DFT results

| Compound | Symmetry | Case | Theory | Remark | Result |
|---|---|---|---|---|---|
| Ba8Mg3O24Si6Sr | P31m | spin-restricted | r²SCAN | - | density 5.08 g/cm³; cohesive energy 6.04 eV/atom |
| Cr2TiO5 | C2/c | (10-1) surface | r²SCAN | - | adsorption energy of whole NH3 in r2SCAN -1.62 eV |
| Cs3ZnF5 | I4/mcm | (112) surface | r²SCAN | - | surface energy 0.27 J/m² |
| O7S2Ti3Y2 | Amm2 | (001) facet | r²SCAN | - | surface energy 0.33 J/m² |
| BaHfAu2Ga2 | P-6m2 | - | r²SCAN+rVV10 | - | density 10.45 g/cm³; energy above competing phases 0 meV/atom; cohesive energy 4.42 eV/atom; states at Fermi level 0.53 per eV per atom |
| Fe2MoO12W2 | Pbcn | element: Li | r²SCAN+U | - | mean binding energy of Li in the voids 3.02 eV; mean voltage on filling with Li 3.02 V; swelling on filling with Li 1.7 %; Li atoms taken up per formula unit 2; energy above rivals once filled with Li 49 meV per atom |
| AsIn3Se3 | Cm | (20-1) facet | r²SCAN | may be polar | surface energy 0.45 J/m² |
| TlPa3O8 | P63/mmc | (0001) surface | r²SCAN+rVV10 | - | ionization energy 5.75 eV |
| Nd2Ti2O7 | Fd-3m | neutral O vacancy, O-rich | r²SCAN | - | formation energy 6.02 eV |
| B3Bi2Br3 | P1 | (110) facet | r²SCAN+rVV10 | - | surface energy 0.15 J/m² |
| Mo3SbSe5 | Cm | - | r²SCAN+rVV10 | - | density 7.12 g/cm³; energy above competing phases 80 meV/atom; cohesive energy 4.37 eV/atom |
| NiGeTeO6 | P312 | - | HSE | - | magnetic moment 0.00 μB per atom |
| K4B9C14N5 | R3 | - | r²SCAN | - | calculated band gap 0.86 eV |
| ordered Hg0.5Zn0.5GeO3 | C2/c | - | HSE | - | calculated least direct gap 3.21 eV; calculated band gap with spin-orbit coupling 3.08 eV |
| Nb4S4V | C2/m | - | r²SCAN | - | formation energy -1.01 eV per atom |
| InLa3O6 | R-3 | - | r²SCAN | - | calculated band gap 3.98 eV |
| P2Ra2S6 | P21/c | (10-1) facet | r²SCAN+rVV10 | - | surface energy 0.35 J/m² |
| In8Pd51V5 | I4mm | - | r²SCAN | the magnetic order is undecided | largest atomic moment 1.82 μB; magnetisation 0.02 T; size of the spin polarisation at Fermi level 0.00 %; lead of parallel spins over the best other order -16.1 meV per magnetic atom |
| AlSc | Pm-3m | - | GGA-PBEsol | - | calculated band gap 0.00 eV |
| Nb3O19P3Ti2 | P2/c | sodium interstitial | r²SCAN | - | volume that one added Na atom takes up 14.6 Å³; change of the cell's net moment with one Na atom added 0.35 μB |
| S2Sr3Te | Immm | - | r²SCAN+rVV10 | - | shear modulus 30 GPa; Young's modulus 74 GPa |
| ilmenite-type KO3Sb | - | - | HSE | - | calculated band gap 4.37 eV |
| Fe2GaIr4Li | Pmm2 | (010) facet | r²SCAN | - | surface energy 1.43 J/m² |
| CaHfO8P2 | Pnma | - | HSE | - | magnetic moment 0.00 μB per atom |